SCAN gives SnBa$_{6}$S$_{8}$ [Fm-3m] an electron effective mass m* of 0.42 m_e.
rVV10 predicts that LuScTe$_{3}$ [Cmc2$_{1}$] has a lowest zone-centre optic mode frequency (negative when imaginary) of 37.33 cm-1.
PBE0 gives TiVSn2O8 [Immm] a volume of 11.0 Å³/atom.
PBEsol on HSE06 bands + spin-orbit coupling predicts that Mg$_{2}$RbCsP$_{2}$ [P4mm] (remark: doubtful: the result may have an error that comes from the set-up or the analysis) has a μ$_{h}$ (300 K, directional average) of 15.28 cm2/V·s.
r²SCAN+rVV10 predicts that InVSbF$_{6}$ [P3] ((0001)-plane biaxial strain: +2%, cell clamped out of plane) has a calculated VBM–CBM gap of 1.36 eV.
r2SCAN predicts that ordered Na$_{0.6}$Li$_{0.4}$I [Imm2] has a lowest zone-centre optic mode frequency (negative when imaginary) of 19.36 cm-1, a ⟨ε$_{∞}$⟩ of 3.089 and an orientationally averaged refractive index in the long-wavelength limit of 1.758.
LDA predicts that SbSAt [P21/m] has a lowest zone-centre optic mode frequency (negative when imaginary) of 42.68 cm-1.
PBEsol predicts that TaTi$_{2}$Ge [Fm-3m] (keeping the Ti$_{2}$TaSn lattice) has a calculated VBM–CBM gap of 0.00 eV.
PBEsol predicts that MgTe [P42/mnm] has a lowest zone-centre optic mode frequency (negative when imaginary) of 12.73 cm-1, a ⟨ε$_{∞}$⟩ of 5.341, an orientationally averaged refractive index in the long-wavelength limit of 2.311 and an extraordinary minus ordinary refractive index of -0.002.
PBEsol gives AlIn$_{3}$As$_{2}$Sb$_{2}$ [P3m1] (remark: without LO-TO splitting) an ω$_{max}$(Γ) of 327 cm-1.
r2SCAN gives ZrNaCsF$_{6}$ [P312] a polycrystalline transverse sound velocity of 1.570 km s⁻¹ and a θ$_{D}$ from elastic constants of 190.5 K.
PBEsol gives Mn2FePt9 [P-3m1] a lowest zone-centre optic mode frequency (negative when imaginary) of 76.24 cm-1.
r²SCAN-L gives ZnPd$_{3}$ [Pm-3m] (biaxially strained by -1.5% in the (001) plane) a near-Fermi-level density of states (DOS, window half-width ≈ 0.2 eV) of 1.051 states/eV per atom, an average band velocity magnitude at E$_{F}$ of 3.458 10⁵ m/s, an energy relative to the unstrained structure of 1.503 meV per atom and a direction-averaged in-plane stress σ$_{ip}$ (positive for tension) of -1.488 GPa.
PET-OMAD-S (machine-learned potential) predicts that MgRbSbI$_{6}$ [P312] (pressurized to 6 GPa) has a lowest zone-centre optic mode frequency (negative when imaginary) of -38.10 cm-1.
PET-MAD-S 1.6 (machine-learned potential) gives PbIrNb [F-43m] a G$_{VRH}$ of 60.20 GPa, an E$_{Hill}$ of 160.8 GPa, a c$_{11}$ of 246.5 GPa, a c$_{12}$ of 120.8 GPa, a c$_{44}$ of 58.49 GPa and a ν$_{VRH}$ of 0.335.
PBEsol gives PdAuSb2 [P-3m1] an intrinsic resistivity at 300 K of 15.3 μΩ-cm.